Li7Sn (Im-3m); DFT-PBE; ΔEf -0.16 eV atom⁻¹
NiTa2Se2S3 (Cmcm); r2SCAN+rVV10; ΔEf -0.98 eV atom⁻¹
Lu3AlN (Pm-3m); DFT-r2SCAN; ΔEf -1.05 eV atom⁻¹
Pt2B (Pc), spin-unpolarized; DFT-r2SCAN; ΔEf -0.26 eV atom⁻¹
CsFe2O4 (Cm); r2SCAN+U; ΔEf -1.53 eV atom⁻¹
Li2MoO3 (P-1); r2SCAN+U; ΔEf -2.16 eV atom⁻¹
U2ScSb3As2 (I4/mmm); r2SCAN+rVV10; ΔEf -0.85 eV atom⁻¹
Ge3B4O8S4 (P1); DFT-PBE; ΔEf -1.60 eV atom⁻¹
Ba2SmInSe5 (Cmc2_1); r2SCAN+rVV10; ΔEf -1.94 eV atom⁻¹
Dy2SiTe (R-3m); DFT-PBE; ΔEf -1.10 eV atom⁻¹
Ba2RhIrN2 (P4/mmm); DFT-r2SCAN; ΔEf -0.68 eV atom⁻¹
BaAl3Ge (I4mm); r2SCAN+rVV10; ΔEf -0.34 eV atom⁻¹